Simulation summary

1. PdNiSi4 [R-3m]: PET-OMat-S (machine-learned potential) (remark: doubtful: it relaxed to a cell whose proportions differ from the given one's by over 8%) lowest optical phonon at the zone centre (negative if imaginary) 60.06 cm⁻¹
2. dhcp Pd [No. 194], (0001) in-plane biaxial strain of +2%: PBE lowest optical phonon at the zone centre (negative if imaginary) 56.82 cm⁻¹
3. SbScSe<sub>2</sub>Te [No. 160]: PBE+D3(BJ) lowest optical phonon at the zone centre (negative if imaginary) 51.84 cm⁻¹
4. CaCdAsBr [Pmm2], at 1 GPa: PBE lowest optical phonon at the zone centre (negative if imaginary) 33.99 cm⁻¹
5. Ni<sub>2</sub>Sr<sub>3</sub>O<sub>5</sub> [No. 71]: PET-OMat-S (machine-learned potential) lowest optical phonon at the zone centre (negative if imaginary) -75.68 cm⁻¹
6. ordered Si<sub>0.5</sub>Sn<sub>0.5</sub> [No. 51], (001) in-plane biaxial strain of -2.4%: optB86b-vdW (remark: doubtful) lowest optical phonon at the zone centre (negative if imaginary) 12.63 cm⁻¹
7. Hg4CdSeTe4 [R3m]: PET-OMAD-S (machine-learned potential) lowest optical phonon at the zone centre (negative if imaginary) 14.10 cm⁻¹
8. hexagonal NiSe [P63/mmc], at 3 GPa: PBEsol lowest optical phonon at the zone centre (negative if imaginary) 107.4 cm⁻¹